{"compound": "Y6FeGe2", "space_group": "P-62m", "method": "r2SCAN meta-GGA", "bulk modulus [GPa]": 63}
{"compound": "Li2GeSeS2", "space_group": "#36", "method": "r2SCAN meta-GGA", "energy above hull [meV/atom]": 0.0, "cohesive energy [eV/atom]": 3.57, "density [g/cm³]": 2.95}
{"compound": "Ca2MnSb2", "space_group": "Cmc21", "method": "r2SCAN+rVV10", "energy above hull [meV/atom]": 13, "cohesive energy [eV/atom]": 3.65, "density [g/cm³]": 4.39, "formation energy with spin-orbit coupling [eV/atom]": -0.949}
{"compound": "C30H28N6NiO4S2", "space_group": "#2", "method": "r2SCAN+rVV10", "energy above hull [meV/atom]": 245, "cohesive energy [eV/atom]": 4.99, "density [g/cm³]": 1.62}
{"compound": "Ga2AuPdLa", "space_group": "#129", "method": "r2SCAN meta-GGA", "plasma frequency [eV]": 4.26, "rms Fermi velocity [×10⁵ m/s]": 5.23, "resistivity times mean free path [×10⁻¹⁶ Ω m²]": 14.9, "lowest plasma frequency [eV]": 2.30, "highest plasma frequency [eV]": 4.96, "resistivity times mean free path along best axis [×10⁻¹⁶ Ω m²]": 10.9}
{"compound": "C7H6BrN3O", "space_group": "#2", "method": "r2SCAN+rVV10", "elastic constant (C45) [GPa]": -0.8, "elastic constant (C46) [GPa]": 0.3, "elastic constant (C56) [GPa]": -3.6}
{"compound": "Cs2CaMgSb2", "space_group": "P-4m2", "method": "r2SCAN+rVV10", "calculated least direct gap [eV]": 1.67, "calculated band gap with spin-orbit coupling [eV]": 1.41}
{"compound": "Hf4MnIr2", "space_group": "R-3m", "method": "r2SCAN meta-GGA", "colour CIELAB (L*)": 75, "colour CIELAB (a*)": -1, "colour CIELAB (b*)": -1, "colour CIELAB (C*)": 2}
{"compound": "SrVHTeO6", "space_group": "P21/c", "method": "r2SCAN shifted to the HSE06 gap", "refractive index at long wavelengths": 1.94, "electronic permittivity": 3.77, "refractive index at 589 nm": 1.99, "birefringence at long wavelengths": 0.071, "birefringence at 589 nm": 0.085, "Abbe number": 26}
{"compound": "CuAgS", "space_group": "#63", "method": "r2SCAN meta-GGA", "mean Bader basin volume (Ag) [Å³]": 21.1, "mean Bader basin volume (Cu) [Å³]": 13.5, "mean Bader basin volume (S) [Å³]": 20.4}
{"compound": "KCrP2S7", "space_group": "C2", "method": "r2SCAN meta-GGA", "mean electron effective mass [m_e]": 4.00}
{"compound": "AuAsO2", "space_group": "#5", "method": "r2SCAN+rVV10", "field gradient Vzz (As) [×10²¹ V/m²]": -24.9, "field gradient's asymmetry (As)": 0.38, "quadrupole coupling size (As) [MHz]": 187, "highest NQR line (As) [MHz]": 95.7}
{"compound": "V3Cu2Ca3O12", "space_group": "#142", "method": "r2SCAN+U", "states at the Fermi level [per eV per atom]": 0.23}
{"compound": "Al3NbSc6", "space_group": "#11", "method": "r2SCAN meta-GGA", "mean spins with what they induce (Nb) [μB]": 3.27}
{"compound": "BaZn2(AsO4)2", "space_group": "P21/c", "method": "r2SCAN shifted to the HSE06 gap", "refractive index at long wavelengths": 1.67, "electronic permittivity": 2.79, "refractive index at 589 nm": 1.69, "birefringence at long wavelengths": 0.010, "birefringence at 589 nm": 0.010, "Abbe number": 50}
{"compound": "Pt3Pd8Mg2", "space_group": "#2", "method": "r2SCAN meta-GGA", "mean Bader charge (Mg) [e]": 1.63, "mean Bader charge (Pd) [e]": -0.24, "mean Bader charge (Pt) [e]": -0.43}
{"compound": "AgSbCl4", "space_group": "C2/c", "method": "r2SCAN+rVV10", "hole density of states mass [m_e]": 1.4, "effective density of valence states at 300 K [per cm³]": 4e+19, "distance to the next valence band [eV]": 0.14}
{"compound": "Nb2Mn3Rh", "space_group": "P63/mmc", "method": "r2SCAN meta-GGA", "formation energy [eV/atom]": -0.21}
{"compound": "PdNi15Ge4", "space_group": "#123", "method": "r2SCAN meta-GGA", "volume [Å³/atom]": 11.2}
{"compound": "TbPm3Cs4Se8", "space_group": "#166", "method": "r2SCAN+rVV10", "formation energy [eV/atom]": -2.04}
{"compound": "BaLa3Se4", "space_group": "P63/mmc", "method": "r2SCAN+rVV10", "reflectance (450 nm) [%]": 10, "reflectance (550 nm) [%]": 16, "reflectance (633 nm) [%]": 15, "reflectance (650 nm) [%]": 18}
{"compound": "PbCaSr", "space_group": "#62", "method": "r2SCAN meta-GGA", "electron density of states mass [m_e]": 0.42, "effective density of conduction states at 300 K [per cm³]": 6.8e+18, "distance to the next conduction band [eV]": 0.23, "hole mass [m_e]": 0.43, "hole density of states mass [m_e]": 0.94, "effective density of valence states at 300 K [per cm³]": 2.3e+19}
{"compound": "Rh2AuAl8", "space_group": "C2/m", "method": "r2SCAN meta-GGA", "wavelength (dip in reflectance) [nm]": 610, "reflectance (dip in reflectance) [%]": 52}
{"compound": "GaMnTi2", "space_group": "#123", "method": "r2SCAN meta-GGA", "shear modulus [GPa]": 83.4, "Young's modulus [GPa]": 214, "Poisson ratio": 0.28, "density [g/cm³]": 6.44, "hydrostatic bulk modulus [GPa]": 161, "universal anisotropy index": 0.31}